First-principles data

- bare W(110) surface, surface W atom (bonded to 10 W, and to 2 C of the adsorbate; 0.1 Å above the adsorbate-free surface's top heavy atom; one of 2 alike) beside intact adsorbed benzene, adsorbed at a surface density of 0.88 × 10¹⁴ per cm²: RPBE ΔSCF on r2SCAN+rVV10 geometries (remark: its lab check passed, but had no case like this) binding energy Eb of the tungsten 4f7/2 level with respect to the Fermi energy after calibration to one experimental line 31.23 eV, W 4f7/2 chemical shift referenced to the substrate's own W 4f7/2 line -0.16 eV